Computed values

## rhombohedral ZnInGaO<sub>4</sub> (No. 160), yttrium substituting for zinc (Y<sub>Zn</sub>), ordered model, charge +1, no free-carrier scattering, 1e20 defects/cm³, averaged over directions
r2SCAN + T-matrix and Boltzmann transport results
remark: this method missed its lab check on dopants that give free carriers; the defect's scattering is probably a little low; the real, disordered material conducts heat much less well
κ<sub>L</sub> (300 K, boundary MFP 20 nm): 5.19 W/(m K)
κ<sub>L</sub> (300 K, boundary MFP 100 nm): 8.68 W/(m K)
κ<sub>L</sub> (300 K, boundary MFP 1000 nm): 14.1 W/(m K)